Computed values

## amorphous-phase InGaZnO₄, O vacancy (charge +1; the missing O was bonded to 2 In, 1 Ga and 1 Zn; nearest metals In at 2.1 Å, In at 2.2 Å, Ga at 2.4 Å, Zn at 2.5 Å and In at 3.2 Å)
LAK on r2SCAN geometries results
remark: not checked against measurements; a learned potential made the glass; this form is never the stable one in HSE06
standard deviation of the whole ESR pattern from In, Ga and H hyperfine splittings: 288.3 mT
standard deviation of the whole ESR pattern from In, Ga and H hyperfine splittings (without the nucleus that adds most): 137.0 mT
participation ratio of the spin (as a share of a cell of about 170 atoms): 0.057